Simulation summary

Crystal; Case; Functional; Remark; Result
Cu5 cluster adsorbed on the bare (100) surface of distorted cubic TaN; lowest form found, unreacted with the surface; r²SCAN+rVV10; "this method missed its lab check; the slab's magnetism may be an artefact; a soft, vacancy-free slab, unlike the real crystal; the flat form isn't level"; Eb = [n E_adatom/slab − E_cluster/slab − (n − 1) E_slab]/n 0.70 eV
Sn_5 on Mo(110)-(2×1)-O (0.5 ML, threefold hollow sites); lowest form found, unreacted with the surface; PBEsol; "the same calculation in r2SCAN+rVV10 missed its lab check; a larger cell may hold a lower, longer shape; a cluster changed between flat and heaped in this method"; "Eb = [n E_adatom/slab − E_cluster/slab − (n − 1) E_slab]/n -0.02 eV; energy to remove one atom from the cluster as an isolated adatom 0.29 eV; splitting energy into 3-atom + 2-atom adsorbed clusters -0.13 eV"